rhombohedral GeTe, [11-20] axis strained uniaxially by +2% | GGA-PBEsol | energy relative to the unstrained cell: 2.484 meV/atom | uniaxial stress, positive in tension: 1.531 GPa
Rb2CdF4 (I4/mmm), biaxially strained by -0.8% in the (001) plane | r2SCAN+D3(BJ)-ATM | volume: 18.9 Å³/atom